Calculated properties

Task: estimate the r2SCAN result for Bi4AuMo2ReO16 (space group #3).
Answer: D_calc 7.94 g/cm³ and cohesive energy 4.79 eV atom⁻¹

Q: What does r²SCAN+U+rVV10 give for NaNi2CoO6 (space group I41/amd)?
A: The D_calc is 4.88 g/cm³ and the E_hull (compound itself excluded from the hull) is 113 meV/atom.

Task: estimate the r²SCAN+rVV10 result for Sn2GeO6 (space group #14).
Answer: D_calc 6.86 g/cm³, E_hull (compound itself excluded from the hull) 42 meV/atom and cohesive energy 4.97 eV atom⁻¹

Task: estimate the r2SCAN result for BeZnSi2As4 (space group #17).
Answer: D_calc 4.42 g/cm³, E_hull (compound itself excluded from the hull) 15 meV/atom and cohesive energy 3.53 eV atom⁻¹

Task: estimate the r²SCAN+rVV10 result for ordered Sn0.25Ge0.75Te (space group #160).
Answer: D_calc 6.10 g/cm³, E_hull (compound itself excluded from the hull) 38 meV/atom and cohesive energy 3.29 eV atom⁻¹

Task: estimate the r2SCAN result for ordered Sn0.1Si0.9 (space group #4).
Answer: D_calc 2.89 g/cm³, E_hull (compound itself excluded from the hull) 54 meV/atom and cohesive energy 4.47 eV atom⁻¹

Q: What does r2SCAN give for CuBe2GaTe4 (space group I-4)?
A: The D_calc is 5.52 g/cm³, the E_hull (compound itself excluded from the hull) is 14 meV/atom and the cohesive energy is 3.32 eV atom⁻¹.

Q: What does r2SCAN give for NaNd3SiS7 (space group #173)?
A: The D_calc is 4.45 g/cm³ and the E_hull (compound itself excluded from the hull) is 9 meV/atom.